DFT results

[r2SCAN] Co4RuZr5 (P4/mmm, No. 123), (110) surface, 6.7 Å thick film: work function = 4.05 eV
[HISS+SOC] Nb2Co (I4/mcm), (101) surface, 3.8 Å film: work function = 4.05 eV